Simulation summary

formula & case & functional & remark & segregation energy from substitutional solution in the RhAl bulk (negative when the solute is bound) [eV] \\
\hline
Cu-for-Al substitution at the Σ5 (310)[001] symmetric tilt grain boundary in RhAl of CsCl type & replacing aluminum 1.3 Å from the grain-boundary plane, one solute atom for every 0.84 nm² & r2SCAN meta-GGA & not checked against measurements & -0.21 \\